First-principles data

Calculations on monoclinic FeV(BO3)2 (P21/c, no. 14) with G0W0@HSE06 yield a minimum spin-conserving direct band gap (HSE06+G0W0) of 3.54 eV, an energy separation between spin-up and spin-down conduction band minima from one-shot GW on HSE06 of 0.00 eV, a G₀W₀(HSE06) fundamental gap of 3.41 eV and an exchange splitting of the valence band maximum from G0W0 on top of HSE06 of 0.00 eV.
Calculations on orthorhombic MgMo2O5 (Cmcm, no. 63) with G0W0@HSE06 yield a minimum spin-conserving direct band gap (HSE06+G0W0) of 2.49 eV, an energy separation between spin-up and spin-down conduction band minima from one-shot GW on HSE06 of 0.00 eV, a G₀W₀(HSE06) fundamental gap of 2.45 eV and an exchange splitting of the valence band maximum from G0W0 on top of HSE06 of 0.00 eV.
Calculations on monoclinic CuMn(CO3)2 (P21/c, no. 14) with G0W0@HSE06 yield a minimum spin-conserving direct band gap (HSE06+G0W0) of 4.56 eV, an energy separation between spin-up and spin-down conduction band minima from one-shot GW on HSE06 of 0.00 eV, a G₀W₀(HSE06) fundamental gap of 4.48 eV and an exchange splitting of the valence band maximum from G0W0 on top of HSE06 of 0.00 eV.